Simulation summary

transition-state theory on rev-vdW-DF2//r²SCAN+rVV10 predicts that the reaction Si(nPr)(OMe)3 → C6H15O3Si* + H* (by C-H scission; Si(nPr)(OMe)3 = trimethoxy(propyl)silane) on bare C54-TiSi2(001) (1.57 nm² cell, gas at 10 Pa) (remark: this method missed its lab check on sticking probabilities; a lower, reacted state exists; assumes that the H is carried off; includes a rearrangement of the surface; the slab has a lower form; with estimated vibrations) has a log10 of the net turnover frequency in s⁻¹ at 150 °C, neglecting competing reactions of 0.7, a log10 of the net turnover frequency in s⁻¹ at 250 °C, neglecting competing reactions of 2.8, a log10 of the net turnover frequency in s⁻¹ at 350 °C, neglecting competing reactions of 3.0 and a log10 of the net turnover frequency in s⁻¹ at 450 °C, neglecting competing reactions of 1.9. r2SCAN gives cleavage along the (211) plane of cubic NbC (niobium carbide) (space group Fm-3m) (a cut that shares one atomic plane's atoms between the two sides, with C outermost on one side and Nb on the other) (remark: not checked against measurements; r2SCAN probably overstates the clean faces' magnetism; this cut was chosen for its relaxed work, and a flat one may break fewer bonds) a sum of the unrelaxed surface energies of the two cleavage faces (γ1 + γ2) of 8.34 J/m², a peak tensile stress in unrelaxed cleavage of 53.6 GPa, an opening displacement at peak traction of 0.6 Å and a rigid decohesion energy per bond crossing the cleavage plane of 1.60 eV. ωB97M-V/SMD//B3LYP-D4 with no outer waters and a literature proton hydration energy predicts that the aqueous equilibrium C2H7O7P2⁻ ⇌ C2H6O7P2²⁻ + H⁺ (ligand, in any protonation state: 1-hydroxyethane-1,1-diphosphonate) (remark: this method missed its lab check; the method's mean absolute error on like measurements is 3.0 log units) has a dissociation constant (pKa, 25 °C) of 4.6 and a standard molar Gibbs energy of reaction at 25 °C of 26.5 kJ/mol. RPBE//r²SCAN+rVV10 predicts that the reaction SiCl2(g) + H* → SiHCl2* (insertion in a surface bond) at a surface Si atom at a step's edge on H-covered (000-1) surface of the 4H polytype of SiC, with bilayer steps (2.62 nm² slab cell) (remark: not checked against measurements) has an adsorption energy of the reactant before it reacts (negative values mean binding) of -0.07 eV and an E_rxn (product vs. separated reactants) of -0.78 eV.